{"formula": "ordered Cd0.5Zn0.5O(010) slab", "sg": "Pna21", "case": "6.9 Å film", "xc": "r2SCAN+D3(BJ)-ATM", "calculated smallest direct gap [eV]": 1.223}